Simulation summary

* diamond cubic Si (Fd-3m), Au on Si's site next to interstitial Mn, charge +1, spin 3/2, about C3v symmetry, nucleus: Si with 4 Si at 2.33 to 2.36 Å, 6.01 Å from the atom with the most spin, mean of 3 alike: r2SCAN on HSE06 geometries (remark: may be spin-contaminated; sensitive to the k-mesh; the isotropic part lacks core polarization) isotropic ²⁹Si hyperfine coupling a 3.95 MHz, axial ²⁹Si hyperfine coupling b (A∥ = a + 2b) 1.06 MHz